First-principles data

[RPBE + Boltzmann transport with electron-phonon scattering] L12 Pt3In (remark: the same calculation in r2SCAN missed its lab check): phonon contribution to the electrical resistivity at 295 K = 24.5 micro-ohm cm, phonon-limited electron mean free path at 295 K, calculated as ρλ divided by the phonon-limited resistivity = 4.06 nm
[r2SCAN + Boltzmann transport with electron-phonon scattering] L21 Cu2ZrAl (remark: this method missed its lab check): phonon contribution to the electrical resistivity at 295 K = 16.9 micro-ohm cm, phonon-limited electron mean free path at 295 K, calculated as ρλ divided by the phonon-limited resistivity = 7.28 nm
[PBEsol + Boltzmann transport] Pt-Cd-Zn compound Pt2CdZn (P4/mmm, #123) (remark: the same calculation in r2SCAN missed its lab check): phonon-limited electrical resistivity along a at 295 K = 3.69 micro-ohm cm, c-axis phonon-limited resistivity at 295 K = 2.53 micro-ohm cm, ρph,avg at 295 K (average over directions) = 3.20 micro-ohm cm
[r2SCAN + Boltzmann transport with electron-phonon scattering] Li-Pd-Al compound LiPdAl2 (Fm-3m, #225) (remark: this method missed its lab check): phonon contribution to the electrical resistivity at 295 K = 5.73 micro-ohm cm, phonon-limited electron mean free path at 295 K, calculated as ρλ divided by the phonon-limited resistivity = 18.8 nm